compound & symmetry & system & theory & remark & surface energy [J/m2] \\
\hline
Ca2TiWO6 & No. 14 & (111) slab & r2SCAN+U+rVV10 & - & 1.53 \\
Sr3Sn2Se7 & No. 14 & (10-1) slab & r2SCAN+rVV10 & perhaps lowered by a distortion & 0.51 \\
TiPtZn2 & No. 63 & (021) slab & r2SCAN & - & 1.55 \\
SbSe2 & C2/m & (11-5) surface & r2SCAN+D4 & - & 0.33 \\